{"formula": "Ga3HfZn3", "sg": "R-3m", "xc": "vdW-DF3-opt2", "remark": "doubtful: it includes the strain energy of another functional's geometry", "E_f [eV/atom]": -0.18}